Computed values

| Crystal | Space group | Method | Result |
|---|---|---|---|
| ZrRuGa₂ | P2₁/m, no. 11 | r²SCAN | plasma frequency 3.60 eV; rms Fermi velocity 3.86 ×10⁵ m/s; resistivity times mean free path 16.3 ×10⁻¹⁶ Ω m²; lowest plasma frequency 2.52 eV; highest plasma frequency 4.24 eV; resistivity times mean free path along best axis 12.6 ×10⁻¹⁶ Ω m² |
| Sc₂PtGa₃ | P3m1, no. 156 | r²SCAN | absorption of a small sphere in water (400 to 700 nm) 12 μm²/μm³; absorption of a small sphere in water (700 to 1350 nm) 4.2 μm²/μm³ |
| Ca₇Pt₄Sn₁₃ | P4/m, no. 83 | r²SCAN | electrons per atom (filled shells, Pt 5d) 9.1; band centre from the Fermi level (filled shells, Pt 5d) -3.78 eV; electrons per atom (filled shells, Sn 5s) 1.5; band centre from the Fermi level (filled shells, Sn 5s) -7.46 eV; electrons per atom (filled shells, Sn 5p) 3.1; band centre from the Fermi level (filled shells, Sn 5p) -2.79 eV |
| BiSiTe₃ | R3̄, no. 148 | r2SCAN with spin–orbit coupling | valence spin splitting 0.00 meV; valence spin splitting coefficient α 0.00 eV Å; conduction spin splitting 0.00 meV; conduction spin splitting coefficient α 0.00 eV Å |
| Co₃IrGa₄ | I4/mmm, no. 139 | r²SCAN | colour CIELAB (L*) 75; colour CIELAB (a*) -1; colour CIELAB (b*) 5; colour CIELAB (C*) 5 |
| LaBeGe₂ | Cmcm, no. 63 | r²SCAN | electrons per atom (filled shells, La 5d) 2.1; band centre from the Fermi level (filled shells, La 5d) -3.13 eV; electrons per atom (filled shells, La 4f) 0.2; band centre from the Fermi level (filled shells, La 4f) -1.72 eV; electrons per atom (filled shells, Ge 4s) 1.2; band centre from the Fermi level (filled shells, Ge 4s) -8.91 eV |
| Hf₂Au₈Al | Immm, no. 71 | r²SCAN | interband ε2 (3 eV) 13; interband ε2 (5 eV) 8.8 |
| Sc₂Pd₂Al | Immm, no. 71 | r²SCAN | bulk modulus 117 GPa |
| In₂Cr₂F₇ | Cmmm, no. 65 | r2SCAN+U | mean Bader basin volume (In) 19.3 Å³; mean Bader basin volume (Cr) 10.6 Å³; mean Bader basin volume (F) 13.5 Å³ |
| Sr₆AgIn₅ | Cmmm, no. 65 | r²SCAN | interband ε2 (3 eV) 5.6; interband ε2 (5 eV) 4.3 |
| Ba2Sn(OH)8 | P21/c | r2SCAN shifted to the HSE06 gap | refractive index at 589 nm (along b) 1.66; refractive index at 589 nm (at 28° from c) 1.67; refractive index at 589 nm (at 52° from a) 1.68 |
| K₃ReCl₇ | Cm, no. 8 | HSE | computed band gap 3.1 eV |
| IrIn₂ | I4/mcm, no. 140 | r²SCAN | elastic constant (C11) 145 GPa; elastic constant (C12) 97.4 GPa; elastic constant (C13) 46.1 GPa; elastic constant (C33) 160 GPa; elastic constant (C44) 44.2 GPa; elastic constant (C66) 49.7 GPa |
| BaZnSn2F8 | P-1 | r2SCAN+rVV10 | elastic constant (C45) -0.8 GPa; elastic constant (C46) -0.2 GPa; elastic constant (C56) -2.9 GPa |
| MnAm₂SbO₇ | Imma, no. 74 | r2SCAN+U | volume 13 Å³ per atom |
| LaRhGa₁₁ | C2/m, no. 12 | r²SCAN | nearest neighbours (Ga–Ga) 2.58 Å; nearest neighbours (Rh–Ga) 2.58 Å; nearest neighbours (La–Ga) 3.31 Å |